Computed values

interface of K0.5Na0.5NbO3 with LaScO3, coherently strained to (001)-oriented K0.5Na0.5NbO3 / a dielectric-dependent hybrid + SOC / valence-band offset (K0.5Na0.5NbO3 minus LaScO3) -0.040 eV / theoretical E_g(K0.5Na0.5NbO3) 3.067 eV / theoretical E_g(LaScO3) 6.213 eV
film of Ni(001) on CrB-structured YSi(111) / r²SCAN+rVV10 (remark: this method failed its lab check) / reversible work per unit area to separate the interface into two free surfaces 3.52 J/m2 / work of adhesion (lesser of the work of separation and twice the metal surface energy) 3.52 J/m2 / contact angle 78 degrees
GaN covered by amorphous Ti0.8B0.2O1.38N0.35 / r²SCAN with hybrid band edges (remark: a learned potential made the glass; this method failed a lab check: barrier for electrons) / conduction-edge offset (barrier for electrons) 0.582 eV
ErGa2 on GaN(10-10) / r2SCAN / specific interface energy γ_i 0.56 J/m2
Si(110)–Lu3Si5 interface, with Sn segregated at the interface / r2SCAN / specific interface energy γ_i 0.76 J/m2
interface between largely disordered Tl3Ru and amorphous Al2O3, with 7 interfacial O atoms per nm² / r2SCAN (remark: a learned potential made the glass; this method failed its lab check) / WF_eff 5.385 eV
CaF2(110) [Fm-3m] on BaMoO4(001) [I41/a] / r²SCAN+rVV10 / work per unit area to separate the interface into two free surfaces 0.58 J/m2 / shortest nearest-neighbour distance across the interface 2.46 Å / interface dipole -0.79 eV
Nb3Te4(10-10) [P63/m]/CaTiO3(100) [Pnma] interface / r²SCAN+rVV10 with HSE06 band edges (remark: this method failed a lab check: a barrier's change between two metals on one substrate) / n-SBH 0.26 eV / p-SBH 3.66 eV
3C-SiC(001)–YAs interface / r²SCAN with HSE06 band edges (remark: this method failed its lab check) / n-SBH 0.99 eV / p-SBH 1.24 eV
WIr on GaN(000-1) / r²SCAN with HSE06 band edges (remark: this method failed its lab check) / n-SBH 1.48 eV / p-SBH 1.68 eV
Pbcn V2C(110) on R-3c Al2O3(01-12) / r²SCAN+rVV10 with HSE06 band edges (remark: this method failed a lab check: a barrier's change between two metals on one substrate) / n-SBH 3.46 eV / p-SBH 4.74 eV
Pm-3m ZrRh3(110) on Fddd Sc2Se3(001) / r²SCAN+rVV10 / shortest nearest-neighbour distance across the interface 2.59 Å / interface dipole -0.07 eV